TiN (100), bare, reaction [C6H6O3P]* + Ru(tmm)(CO)3 → [C6H6O3P]Ru(tmm)(CO)2* + CO (Ru(tmm)(CO)3 = tricarbonyl(trimethylenemethane)ruthenium) at a full inhibitor layer of phenylphosphonic acid (bound by PhPO3H2 → PC6H6O3* + ½ H2; 4.5 per nm²), simulation cell cross-section 1.78 nm² by optB88-vdW//r²SCAN+rVV10 (remark: not checked against measurements; from a constrained structure, not a true saddle; its electronic state is in doubt) → ΔE‡ (from the adsorbed state) 5.65 eV
W(110) with a (2×1) overlayer of 0.5 ML O in threefold hollow sites, reaction MoCl5 → MoCl4* + Cl* at a full inhibitor layer of butanethiol (bound by BuSH → C4H9S* + ½ H2; 5.3 per nm²), less one molecule per cell,, 1.70 nm² periodic slab, gas held at 10 Pa by transition-state theory on optB88-vdW//r²SCAN+rVV10 (remark: not checked against measurements; a product has no bond to the surface, and might desorb; an unconfirmed saddle; each molecule is taken to wait as the bound ion; the adsorbed precursor is ionized, so this holds only at about one per cell; the product can fall back, so it assumes a further step that takes 1 s; the reference layer relaxed to a lower form; with estimated vibrations) → log10 of the site-normalized net reaction rate in s⁻¹ at 250 °C, with competing channels neglected -2.5, log10 of the site-normalized net reaction rate in s⁻¹ at 400 °C, with competing channels neglected -3.3, log10 of the site-normalized net reaction rate in s⁻¹ at 550 °C, with competing channels neglected -5.2
clean ruthenium (0001) surface, reaction HfCp(NMe2)3 → Hf(C5H5)(NMe2)2* + NMe2* (HfCp(NMe2)3 = (cyclopentadienyl)tris(dimethylamido)hafnium) at a full inhibitor layer of butyl(dimethylamino)dimethylsilane (bound by SiMe2(nBu)(NMe2) → SiC8H20N* + ½ H2; 1.9 per nm²), simulation cell cross-section 1.57 nm² by r²SCAN+rVV10 (remark: not checked against measurements; a product has no bond to the surface, and might desorb; other bonds change too; the inhibitors move aside, over an unknown barrier) → reaction energy from the separated reactants to the adsorbed products 0.70 eV
clean copper (111) surface, reaction Ru(EtCp)2 → C14H17Ru* + H* (by C-H scission; Ru(EtCp)2 = bis(ethylcyclopentadienyl)ruthenium) at a full inhibitor layer of butylsilane (bound by SiH3(nBu) → SiC4H11* + ½ H2; 6.1 per nm²), less one molecule per cell,, 1.48 nm² periodic slab, gas held at 10 Pa by transition-state theory on optB88-vdW//r²SCAN+rVV10 (remark: not checked against measurements; a product has no bond to the surface, and might desorb; an unconfirmed saddle; with estimated vibrations) → base-10 logarithm of the reverse rate coefficient in s⁻¹ at 250 °C 4.4
amorphous HfO2 with 6.7 OH per nm², tetraisopropoxohafnium adsorbed on a full inhibitor layer of (dimethylamino)trimethylsilane (bound by SiMe3(NMe2) + H* → SiC3H9* + C2H7N; 2.5 per nm²), 1.19 nm² cell, gas at 10 Pa by transition-state theory on r²SCAN+rVV10 (remark: not checked against measurements; crowded by its periodic images; one patch of a glass that a learned potential made; with estimated vibrations) → log10 of the equilibrium fractional coverage by the intact molecule at 250 °C, ignoring reactions -6.7
O-Co(C5H5)*-modified a-SiO2 (4.1 OH per square nanometre), the chemisorbed product of O-H* + CoCp2 → O-Co(C5H5)* + CpH, H2 adsorbed, 1.45 nm² periodic slab, gas held at 10 Pa by transition-state theory on optB88-vdW//r²SCAN+rVV10 (remark: not checked against measurements; one patch of a glass that a learned potential made; the precursor's own reaction is doubtful; the slab has a lower form) → log10 of the equilibrium fractional coverage by the intact molecule at 250 °C, ignoring reactions -3.7
a-Al2O3 slab with 7.2 surface OH per nm², reaction [C6H5N]H* + InCp → [C6H5N]In* + CpH (InCp = (cyclopentadienyl)indium) at a full inhibitor layer of aniline (bound by aniline + OH* → C6H6N* + H2O; 4.5 per nm²), 1.11 nm² periodic slab, gas held at 10 Pa by transition-state theory on HSE06-D3(BJ)//r²SCAN+rVV10 (remark: not checked against measurements; from a constrained structure, not a true saddle; one patch of a glass that a learned potential made; the slab has a lower form; with estimated vibrations) → base-10 logarithm of the unimolecular rate constant from the adsorbed state in s⁻¹ at 250 °C -23.0
(110) face of silicon in which every outermost atom carries one hydrogen atom, reaction Si-H* + MoOCl4 → Si-MoOCl3* + HCl, 1.25 nm² periodic slab, gas held at 10 Pa by transition-state theory on r²SCAN+rVV10 (remark: this method missed its lab check on sticking probabilities; a lower path may exist; a spin crossing wasn't calculated; an electron probably moves on adsorption; its electronic state is in doubt) → Arrhenius activation energy of the reaction from the adsorbed state at 250 °C 1.34 eV, log10 of the prefactor of the reaction from the adsorbed state in s⁻¹ at 250 °C 14.8, base-10 logarithm of the unimolecular rate constant from the adsorbed state in s⁻¹ at 250 °C 1.8